{"compound": "CoSn₂₃Ge₈Te₃₂", "space_group": "Cm", "method": "r2SCAN+rVV10", "largest atomic moment [μB]": 2.35, "magnetisation [T]": 0.00, "size of the spin polarisation at Fermi level [%]": 41, "lead of parallel spins over the best other order [meV per magnetic atom]": -10}
{"compound": "Ti₃PdZn₂", "space_group": "P4mm", "method": "r2SCAN+rVV10", "remark": "the magnetic order is undecided", "largest atomic moment [μB]": 0.17, "magnetisation [T]": 0.03, "size of the spin polarisation at Fermi level [%]": 4, "lead of parallel spins over the best other order [meV per magnetic atom]": 0.0}
{"compound": "NiCoCr₄S₈", "space_group": "F4̄3m", "method": "DFT-r2SCAN", "largest atomic moment [μB]": 2.67, "magnetisation [T]": 0.34}
{"compound": "Sn₇RuW₈O₃₂", "space_group": "C2", "method": "DFT-r2SCAN", "largest atomic moment [μB]": 2.64, "magnetisation [T]": 0.00, "lead of parallel spins over the best other order [meV per magnetic atom]": -2}
{"compound": "CrTeCl", "space_group": "P3m1", "method": "r2SCAN+rVV10", "remark": "the magnetic order is undecided", "largest atomic moment [μB]": 3.09, "magnetisation [T]": 0.47, "lead of parallel spins over the best other order [meV per magnetic atom]": 1}
{"compound": "Dy₆Co₂Sn", "space_group": "Immm", "method": "r2SCAN+rVV10", "remark": "4f moments left out", "largest atomic moment [μB]": 0.96, "magnetisation [T]": 0.00, "size of the spin polarisation at Fermi level [%]": 0.00}
{"compound": "GeVO(PO₄)", "space_group": "Pna2₁", "method": "DFT-HSE06", "largest atomic moment [μB]": 1.51, "magnetisation [T]": 0.00, "lead of parallel spins over the best other order [meV per magnetic atom]": -1}
{"compound": "Bi₂GaSe₄", "space_group": "R3̄m", "method": "r2SCAN+rVV10", "remark": "the magnetic order is undecided", "largest atomic moment [μB]": 0.16, "magnetisation [T]": 0.00, "size of the spin polarisation at Fermi level [%]": 0.00, "lead of parallel spins over the best other order [meV per magnetic atom]": -3}
{"compound": "Ag16Cu8OsO4(PO4)7", "space_group": "P1", "method": "DFT-r2SCAN", "remark": "the magnetic order is undecided", "largest atomic moment [μB]": 0.27, "magnetisation [T]": 0.01, "lead of parallel spins over the best other order [meV per magnetic atom]": 0.0}
{"compound": "GeVTe₆", "space_group": "C2/m", "method": "r2SCAN+rVV10", "largest atomic moment [μB]": 1.42, "magnetisation [T]": 0.00, "lead of parallel spins over the best other order [meV per magnetic atom]": -4}
{"compound": "Rb₂₄Pb₇GeF₄₈", "space_group": "P1", "method": "DFT-r2SCAN", "largest atomic moment [μB]": 0.17, "magnetisation [T]": 0.00}
{"compound": "Ca₇Sn₁₆TaO₃₂", "space_group": "P1", "method": "r2SCANh", "remark": "the magnetic order is undecided", "largest atomic moment [μB]": 0.26, "magnetisation [T]": 0.01}